Calculated properties

According to r2SCAN+rVV10, orthorhombic Sr2Ge (Pnma) has a net magnetization of 0.00 μB/atom.